Formula, Symmetry, System, Functional, Remark, Result
CO adsorbed on Rh(211), -, surface cell area 1.07 nm², rev-vdW-DF2, "a forced packing, past saturation", mean adsorption energy per adsorbate (negative if bound) (16.9 per nm²) -1.29 eV
gaseous ZnMe(NC4H8), -, name: methyl(pyrrolidino)zinc, ωB97X-D3(BJ), -, Zn-C distance (center to ligand) 1.931 Å; Zn-N distance 1.812 Å; C-Zn-N angle 179 degrees
gaseous Rh(EtCp)(C2H4)2, -, name: (ethylcyclopentadienyl)bis(ethylene)rhodium, PBE0-D3(BJ)//ωB97X-D3(BJ), not checked against measurements, vertical ionization energy 7.12 eV; adiabatic ionization energy 6.67 eV
SiH₂N(C(CH₃)(NCH₃))(CH₃)(ads) on Ru(10-11), -, -, optB88-vdW//rev-vdW-DF2, "the same calculation in rev-vdW-DF2 missed its lab check; some starts fell apart, so it may be short-lived", "formation energy (against CH4(g), NH3(g), SiH4(g) and H2(g)) 0.46 eV"
the reaction Al(Me-amd)Cl* → Al(Me-amd)* + Cl* on Al/Sc-terminated Al3Sc(111), -, "Me-amd: N,N'-dimethylacetamidinate", rev-vdW-DF2, this method missed its lab check, activation barrier from the adsorbed reactant 0.32 eV
clean NiSi(010) surface (indexed in Pnma with b as the shortest axis), -, "surface Si atom (bonded to 4 Ni and Si, and to C of the adsorbate; 0.1 Å above the adsorbate-free surface's top heavy atom) beside reacted CF3 (split into CF2 (on Si) and F (on Si)), coverage 0.89 × 10¹⁴ cm⁻²", r2SCAN on r2SCAN+rVV10 geometries, "the thin slab distorts; the surface is metastable, as it has a lower form; other products may be lower", "Bader charge of Si (ground state) 0.86 e; Bader charge of Si (with the core hole, counting its charge) -0.08 e"
SnCl(NH₂)⁻(g) → Sn(NH₂)⁻(g) + Cl(g), -, -, ωB97M-V//ωB97X-D3(BJ), not checked against measurements, dissociation energy at 0 K 4.43 eV
amorphous InGaZnO4 (cooled at 3 K/ps), -, "O atom (bonded to 2 In, 1 Ga and 1 Zn; 3.96 Å from the defect) at an O vacancy holding one H (charge +1; as H on metal; the missing O was bonded to 3 In and 1 Zn; nearest metals Zn at 2.0 Å, In at 2.0 Å, In at 2.7 Å, In at 3.1 Å and Ga at 3.3 Å)", HSE06 on r2SCAN geometries, such values missed their lab check; a learned potential made the glass, quadrupole coupling C_Q of ¹⁷O 4.79 MHz
gas-phase ion-pair formation e⁻ + ZnEt(NH2) → ZnEt⁺ + NH2⁻ + e⁻, -, -, PBE0-D3(BJ)//ωB97X-D3(BJ), not checked against measurements, thermochemical threshold energy at 0 K 9.87 eV
silicon–hydrogen bond cleavage by the HF₂⁻ ion in water for silicon modeled as a Si(SiH₃)F₂-H cluster, -, "with 3 extra explicit water molecules and 1 M etchant, via an associative route", r2SCAN-D4/SMD//B3LYP-D4, this method missed its lab check, Gibbs energy of the product complex relative to the separated reactants (25 °C) -118.0 kJ/mol
a 5-atom Au cluster on Al(111), -, lowest flat-lying form, r2SCAN+rVV10, -, shortest Au-Au distance within the cluster 2.82 Å; shortest distance to a surface Al atom 2.49 Å; net Hirshfeld spin moment on the cluster 0.0 μB; adhesion energy against the free cluster frozen in this shape (positive if bound) 10.85 eV
"dimerized Si(100) slab (2×1 reconstruction, one terminal H per dimer atom)", -, "band of the bend of CH bonded to two C and Hf (the 6th highest in wavenumber of 6 such; 3 modes per cell) at the reacting site after the step Si-H* + HfCp(NMe2)3 → Si-Hf(C5H5)(NMe2)2* + HNMe2, cell area 1.2 nm²", r2SCAN+rVV10, the product may have lower forms, harmonic wavenumber of the band's lowest mode 799 cm-1; harmonic wavenumber of the band's highest mode 818 cm-1
monoclinic ZrO2, P21/c, "P on O's site, on the 4e site with 3 Zr + 1 O neighbours at a mean 2.21 Å", G0W0 from r2SCAN + r2SCAN relaxation energies, the host's gap may be too narrow; not converged with the cell's size; not checked against measurements, transition level above valence band (+3/+1) 2.98 eV; transition level above valence band (+1/-1) 3.48 eV
alpha-quartz SiO2, P3221, "vacancy of Si, charge 0, atom: O with 2 Si at 1.59 Å, 2.5 Å from the defect", PBEsol ΔSCF on r2SCAN geometries, such values missed their lab check, core-level O 1s binding-energy shift (relative to the perfect crystal) -0.23 eV
4H-SiC, P6₃mc, "Mn-on-Si substitution, 4H polytype, charge 0, spin 3/2, on the hexagonal site of Si, about C3v symmetry, nucleus: Si with 4 C at 1.88 to 1.89 Å, 3.09 Å from the atom with the most spin, mean of 6 alike", HSE06, may be spin-contaminated, net spin on the atom (in its Voronoi cell) 0.009 electrons; net s spin on the atom (in its PAW sphere) 0.004 electrons; net p spin on the atom (in its PAW sphere) 0.006 electrons; net d spin on the atom (in its PAW sphere) -0.003 electrons
a-InGaZnO (In:Ga:Zn = 1:4:1), -, "Zn atom (bonded to 4 O; 3.34 Å from the defect) at an O vacancy (charge 0; the missing O was bonded to 3 Ga; nearest metals Ga at 1.6 Å, Ga at 1.7 Å, Ga at 2.4 Å, Ga at 2.8 Å and Ga at 3.2 Å)", r2SCAN, such values missed their lab check; a learned potential made the glass, quadrupole coupling C_Q of ⁶⁷Zn 18.3 MHz; field-gradient asymmetry η 0.79
monoclinic HfO₂, P2₁/c, "Re-on-Hf substitution, μ_tot(q = 0) = 3 μB, μ_tot(q = -1) = 2 μB", HISS, "such barriers missed their lab check, and real ones can be far lower", classical capture barrier from the configuration-coordinate curves (electron capture at charge 0) 0.05 eV; Marcus capture barrier (electron capture at charge 0) 0.04 eV
gaseous TaCl4(NH2), -, -, PBE0-D3(BJ), -, dipole moment 2.25 D; HOMO energy -8.74 eV; calculated HOMO-LUMO gap 5.41 eV; zero-point energy 82.4 kJ/mol; standard entropy at 298 K 406 J/(mol K); harmonic wavenumber of the strongest infrared band 364 cm-1
a free-standing (110) film of 5 cation layers cut from α-PbO2-type (Pbcn) SnO2, -, "indexed on a 4.7 × 5.7 × 5.2 Å cell, bare", r2SCAN+rVV10, not checked against measurements; the k-mesh can miss a band edge, "electron affinity (from the bulk band edge, mean of both faces) 5.82 eV"
gas-phase ion-pair formation e⁻ + Si(NHMe) → Si⁻ + NHMe⁺ (rearranged) + e⁻, -, -, B2GP-PLYP-D3(BJ)//ωB97X-D3(BJ), not checked against measurements, thermochemical threshold energy at 0 K 8.85 eV
one Cr atom on a free-standing pristine MoSe₂ monolayer with the trigonal prismatic 1H structure, -, "initial adsorption site, periodic layer of 81 atoms per supercell", r2SCAN+rVV10, -, highest filled level relative to the vacuum (on the atom's side) -4.25 eV; lowest empty level relative to the vacuum (on the atom's side) -3.93 eV
HCO/Mo(321), -, -, r2SCAN+rVV10//rev-vdW-DF2, the same calculation in rev-vdW-DF2 missed its lab check, "formation energy (against CH4(g), H2O(g) and H2(g)) 0.21 eV"
an O vacancy near the interface of amorphous ZrO2 on amorphous SiO2, -, "1.2 Å into the amorphous ZrO2 from interface 1, total charge 0, reaction: the O vacancy + H2 → 2 H on its cations", HISS + transition-state theory with a kT/h prefactor, one path at one site in one model; the bonds that change differ from those named; the H2 is bound to the site; may include a change elsewhere in the stack; not checked against measurements, log10 of the zero-point-corrected reverse rate per second (at 125 °C) -9.4; log10 of the zero-point-corrected reverse rate per second (at 400 °C) -0.1
"Co-terminated fluorite CoSi2(210) with a flat, clean surface", -, primitive surface cell, r2SCAN, not checked against measurements, fraction of electrons reflected into another band 0.40